Computed values

compound & method & r$_{min}$(Al–C), leaving ligand, reactant [Å] & upper end of the range of Al–C distances to the leaving ligand in the optimized reactant structure [Å] & sum of Wiberg-Mayer bond orders to the leaving ligand & relaxed force constant (1/compliance constant) of the scissile bond [N/m] & total Bader charge of the departing ligand in the reactant complex [e] & non-ZPE-corrected dissociation energy to fragments in their unrelaxed geometries [kJ mol⁻¹] \\
\hline
gas-phase reaction Al(MeCp)3 → Al(MeCp)2 + MeCp & PBE0-D3(BJ) & 2.030 & 3.352 & 0.84 & 139 & -0.75 & 341 \\